DFT results

Mg₂Rb₂SeS₂ (C2/m, no. 12) was studied in r2SCAN + SOC, where its SOC-corrected r2SCAN band gap equals 2.22 eV.
Zn₃AuMn (Cmcm, no. 63) was studied in DFT-r2SCAN, where its formation energy equals -0.2 eV per atom.